First-principles data

When YB2 on AlP(001) is calculated with r2SCAN meta-GGA, the interface energy is 0.55 J/m². We ran r2SCAN+rVV10 on Cmc21 Si2N2O(110) on Fdd2 Ag2O3(010) and found that its work of separation is 3.02 J/m², its shortest distance across is 1.25 Å and its interface dipole is -0.24 eV. When the Zr-terminated CaZrO<sub>3</sub>(010)/Au(001) interface is calculated with r2SCAN+rVV10 (remark: this method failed a lab check: a work of adhesion's change between two substrates), the work of separation is 1.01 J/m², the work of adhesion (at most twice the metal's surface energy) is 1.01 J/m² and the contact angle is 106 degrees. We ran r2SCAN+rVV10 with HSE06 band edges on a film of AlSb(110) on SrCuAs(10-10) and found that its valence offset (film less substrate) is -1.07 eV and its conduction offset (film less substrate) is -0.04 eV. We ran r2SCAN+rVV10 on the N-terminated ε-TaN-structured TaN(11−21)/K(110) interface and found that its work of separation is 1.21 J/m², its work of adhesion (at most twice the metal's surface energy) is 0.26 J/m², its contact angle is 0 degrees and its spacing is 1.41 Å. We ran r2SCAN+rVV10 on P-6m2 MoP(10-10) on Fm-3m MgS(100) and found that its shortest distance across is 2.23 Å and its interface dipole is 1.35 eV. We ran r2SCAN+rVV10 on CaTiO<sub>3</sub>(010) on Na<sub>2</sub>S(111) and found that its work of separation is 0.94 J/m², its shortest distance across is 2.26 Å and its interface dipole is 1.17 eV. When CoSi/a-HfO<sub>2</sub> is calculated with r2SCAN meta-GGA (remark: a learned potential made the glass; this method failed a lab check: effective work function on HfO₂), the effective work function is 4.051 eV.